Simulation summary

We ran r2SCAN ΔSCF on r2SCAN+rVV10 geometries on a surface Mo atom (bonded to 10 Mo, and to 2 C of the adsorbate; 0.1 Å above the adsorbate-free surface's top heavy atom) beside intact adsorbed aniline on clean Mo(110) (coverage 0.89 per nm²) (remark: its lab check passed, but had no case like this) and found that its binding energy E$_{b}$ of the molybdenum 3d5/2 level with respect to the Fermi energy after calibration to one experimental line is 227.81 eV, its Mo 3d5/2 binding energy shift relative to the substrate peak is -0.09 eV, its Mo 3d5/2 CLS in the initial-state approximation, relative to the substrate peak is 0.02 eV and its final-state contribution to the Mo 3d5/2 core-level shift relative to the substrate peak is -0.11 eV.